Compound & Symmetry & System & Functional & Remark & Result \\
\hline
CTeY$_{3}$ & Cmcm & gadolinium incorporated on the yttrium sublattice (14-fold site), substituted fraction x = 1/18 & DFT-HSE06 & doubtful & net spin moment of the cell 10.22 μB \\
CaLa$_{3}$Te$_{4}$ & P6$_{3}$/mmc & neutral lanthanum interstitial, 64-atom cell, μ$_{i}$ = μ$_{i}$(pure element) & DFT-r2SCAN & doubtful & defect formation energy 2.33 eV \\
MnGa & R-3m & - & HISS & - & density of states within about 0.4 eV of the Fermi level 0.388 states/eV per atom; spin polarisation near the Fermi level -34.67 %; largest spin moment on one atom 3.915 μB \\
ScInTe3 & Cc & Y substituting for Sc, 1 in 6 & MS-PBEl & doubtful: it includes the strain energy of another functional's geometry & substitution energy -0.51 eV \\
ordered Hf$_{0.5}$Zr$_{0.5}$SnS$_{4}$ & P2/m & neutral copper at an interstitial site, supercell size: 24 atoms & rVV10 & - & calculated gap between filled and empty levels 0.000 eV \\
Pt2Ni2Cu2Al9 & P3m1 & neutral Ni interstitial, 45-atom cell & DFT-r2SCAN & - & largest shift of a host atom 0.106 Å \\
CuInSe$_{3}$Sr(010) slab & P2$_{1}$/m & 8.1 Å thick film & DFT-HSE06 & - & mean distance to the nearest neighbour 2.566 Å; distance between the film's outermost nuclei 8.312 Å; shortest distance between two atoms 2.356 Å \\
Ag4CuS2 & R-3m & (0001) surface, 7.1 Å film & DFT (LDA) & - & density of states within about 0.2 eV of the Fermi level 0.461 states/eV per atom \\